{"compound": "CsZnAs", "space_group": "C2/m", "system": "(010) surface, 8.3 Å film", "method": "r2SCAN+SOC", "electron affinity (EA) [eV]": 1.46}
{"compound": "Ag2BiSbF8", "space_group": "I4/mmm", "method": "DFT-r2SCAN", "formation energy per atom [eV/atom]": -2.05}
{"compound": "F3 Na2 O4 S1 V1", "space_group": "P-1, triclinic", "system": "neutral H interstitial (H_i), 44-atom host supercell", "method": "DFT-r2SCAN", "net spin magnetisation per cell [μ_B]": 9, "largest on-site spin moment [μ_B]": 1.863}
{"compound": "Fr1 I2 K1(10-10)", "space_group": "R-3m, rhombohedral", "system": "12.0 Å thick film", "method": "HISS", "calculated band-gap energy [eV]": 3.60}